* tetragonal Ba$_2$SnZr$_3$O$_9$ (P4/mmm): r2SCAN meta-GGA density 6.112 g/cc, mean NN distance 2.261 angstrom, lattice parameter a 4.189 angstrom, lattice constant c 12.56 angstrom, avg. NN distance at the Ba site (12 neighbors) 2.968 angstrom